DFT results

bare Mo(110), MoO2Cl2 adsorbed on a full inhibitor layer of 1,2,4-triazole (bound by triazole → C2H3N3*; 2.6 per nm²), 1.54 nm² cell; r2SCAN+rVV10; shortest distance from the molecule's Mo to the surface's Mo: 2.84 Å